When an O atom (bonded to 3 Ga at 1.86 to 1.99 Å) in amorphous Ga-Zn oxide (Ga:Zn = 5:1) (defect-free, quenched sample 6) is calculated with r2SCAN meta-GGA (remark: such values missed their lab check; a learned potential made the glass), the nuclear quadrupole coupling constant C_Q of ¹⁷O is 6.17 MHz and the η<sub>Q</sub> is 0.79.
We ran r2SCAN meta-GGA on an O atom (bonded to 2 Ga and 1 Zn; 2.69 Å from the defect) at an O vacancy holding two H (charge 0; as two H on metals; the missing O was bonded to 2 Ga and 1 Zn; nearest metals Ga at 1.8 Å, Ga at 2.1 Å, Zn at 2.1 Å, Ga at 3.5 Å and Zn at 3.7 Å) in amorphous Ga-Zn oxide (Ga:Zn = 1:1) (remark: such values missed their lab check; a learned potential made the glass) and found that its nuclear quadrupole coupling constant C_Q of ¹⁷O is 4.37 MHz and its η<sub>Q</sub> is 0.80.
When an O atom (bonded to 2 In and 1 Ga at 1.89 to 2.15 Å) in amorphous In-Ga-O with In:Ga = 1:2 (pristine structure from quench run 8) is calculated with r2SCAN meta-GGA (remark: such values missed their lab check; a learned potential made the glass), the nuclear quadrupole coupling constant C_Q of ¹⁷O is 4.90 MHz and the η<sub>Q</sub> is 0.06.
We ran HSE06 on r²SCAN geometries on an O atom (bonded to 2 Ga and 1 Zn at 1.84 to 1.93 Å) in amorphous Ga-Zn-O with Ga:Zn = 1:2 (pristine structure from quench run 6) (remark: such values missed their lab check; a learned potential made the glass) and found that its nuclear quadrupole coupling constant C_Q of ¹⁷O is 5.97 MHz.
We ran r2SCAN meta-GGA on an O atom (bonded to 2 In and 2 Ga at 1.90 to 2.43 Å) in amorphous phase of In-Ga-Zn-O with 3:2:1 cation stoichiometry (pristine structure from quench run 4) (remark: such values missed their lab check; a learned potential made the glass) and found that its nuclear quadrupole coupling constant C_Q of ¹⁷O is 3.68 MHz and its η<sub>Q</sub> is 0.26.
When an O atom (bonded to 4 In at 2.14 to 2.35 Å) in amorphous In-Ga-O with In:Ga = 3:1 (pristine structure from quench run 5) is calculated with r2SCAN meta-GGA (remark: such values missed their lab check; a learned potential made the glass), the nuclear quadrupole coupling constant C_Q of ¹⁷O is 2.12 MHz and the η<sub>Q</sub> is 0.64.
When an O atom (bonded to 2 In and 1 Zn at 2.01 to 2.15 Å) in amorphous In-Zn-O with In:Zn = 2:1 (pristine structure from quench run 6) is calculated with HSE06 on r²SCAN geometries (remark: such values missed their lab check; a learned potential made the glass), the nuclear quadrupole coupling constant C_Q of ¹⁷O is 5.26 MHz.
When an O atom (neighbours Ga at 1.81 Å (which has 4 O), Zn at 1.90 Å (4 O), Zn at 2.00 Å (3 O); 3.02 Å from the defect) at an O vacancy (charge 0; the missing O was bonded to 2 In, 1 Ga and 1 Zn; nearest metals Zn at 1.4 Å, In at 1.8 Å, In at 2.3 Å, Ga at 2.7 Å and Ga at 3.8 Å) in amorphous In-Ga-Zn oxide (In:Ga:Zn = 2:3:1) is calculated with LAK on r²SCAN geometries (remark: such values missed their lab check; a learned potential made the glass), the nuclear quadrupole coupling constant C_Q of ¹⁷O is 4.21 MHz and the η<sub>Q</sub> is 0.21.
When an O atom (bonded to 3 In at 2.08 to 2.24 Å) in amorphous In-Ga-Zn oxide (In:Ga:Zn = 10:1:1) (defect-free, quenched sample 5) is calculated with r2SCAN meta-GGA (remark: such values missed their lab check; a learned potential made the glass), the nuclear quadrupole coupling constant C_Q of ¹⁷O is 6.01 MHz and the η<sub>Q</sub> is 0.75.
We ran r2SCAN meta-GGA on an O atom (bonded to 3 Ga; 2.77 Å from the defect) at an O vacancy holding one H (charge +1; as H on metal; the missing O was bonded to 3 Ga; nearest metals Ga at 1.7 Å, Ga at 2.1 Å, Ga at 2.2 Å, Ga at 3.4 Å and Ga at 3.6 Å) in amorphous In-Ga-O with In:Ga = 1:5 (remark: such values missed their lab check; a learned potential made the glass; the structure isn't a minimum in HSE06) and found that its nuclear quadrupole coupling constant C_Q of ¹⁷O is 5.15 MHz and its η<sub>Q</sub> is 0.21.
We ran HSE06 on r²SCAN geometries on an O atom (bonded to 3 In at 2.04 to 2.07 Å) in amorphous In-Zn oxide (In:Zn = 5:1) (defect-free, quenched sample 3) (remark: such values missed their lab check; a learned potential made the glass) and found that its nuclear quadrupole coupling constant C_Q of ¹⁷O is 5.36 MHz.
When an O atom (bonded to 3 In; 3.31 Å from the defect) at an O vacancy holding one H (charge -1; as H on metal; the missing O was bonded to 3 Ga; nearest metals Ga at 1.5 Å, Ga at 2.1 Å, Ga at 2.4 Å, Ga at 3.7 Å and Ga at 3.8 Å) in amorphous phase of In-Ga-Zn-O with 1:4:1 cation stoichiometry is calculated with r2SCAN meta-GGA (remark: such values missed their lab check; a learned potential made the glass; metals trap two of the electrons, and in HSE06 such forms are almost never as stable as charge +1), the nuclear quadrupole coupling constant C_Q of ¹⁷O is 4.92 MHz and the η<sub>Q</sub> is 0.30.
When an O atom (bonded to 3 In and 1 Ga at 2.00 to 2.20 Å) in amorphous In-Ga-O with In:Ga = 2:1 (pristine structure from quench run 6) is calculated with HSE06 on r²SCAN geometries (remark: such values missed their lab check; a learned potential made the glass), the nuclear quadrupole coupling constant C_Q of ¹⁷O is -1.86 MHz.
We ran r2SCAN meta-GGA on an O atom (bonded to 1 In and 2 Ga; 3.70 Å from the defect) at an O vacancy holding one H (charge -1; as H on metal; the missing O was bonded to 4 In; nearest metals In at 2.0 Å, In at 2.1 Å, In at 2.3 Å, In at 2.4 Å and In at 3.8 Å) in amorphous In-Ga oxide (In:Ga = 1:1) (remark: such values missed their lab check; a learned potential made the glass; it may ionize in a larger cell; metals trap two of the electrons, and in HSE06 such forms are almost never as stable as charge +1) and found that its nuclear quadrupole coupling constant C_Q of ¹⁷O is 4.95 MHz and its η<sub>Q</sub> is 0.35.
When an O atom (bonded to 1 In, 1 Ga and 2 Zn; 3.02 Å from the defect) at an O vacancy holding one H (charge +1; as H on metal; the missing O was bonded to 2 In, 1 Ga and 1 Zn; nearest metals Ga at 1.6 Å, Zn at 2.1 Å, In at 2.4 Å, In at 2.5 Å and Ga at 3.2 Å) in amorphous In-Ga-Zn oxide (In:Ga:Zn = 4:1:1) is calculated with HSE06 on r²SCAN geometries (remark: such values missed their lab check; a learned potential made the glass), the nuclear quadrupole coupling constant C_Q of ¹⁷O is 3.37 MHz.
When an O atom (bonded to 2 Ga and 1 Zn at 1.83 to 1.99 Å) (the lower in coupling of 2 such) in amorphous Ga-Zn-O with Ga:Zn = 2:1 (pristine structure from quench run 4) is calculated with r2SCAN meta-GGA (remark: such values missed their lab check; a learned potential made the glass), the nuclear quadrupole coupling constant C_Q of ¹⁷O is 4.50 MHz and the η<sub>Q</sub> is 0.72.